DFT results

1. Hf₂Si₄C₅ [R3̄m, No. 166]: rVV10 mass density 6.677 g/cm³, average nearest-neighbor distance ⟨dNN⟩ 2.002 angstrom, unit-cell parameter a 3.140 angstrom, unit-cell parameter c 46.27 angstrom, mean distance between the hafnium site and the 3 closest atoms 2.231 angstrom
2. SnZrSe₄ [I4̄, No. 82], +3% biaxial strain in the (001) plane, other dimensions held: r2SCAN average electron effective mass 0.64 m₀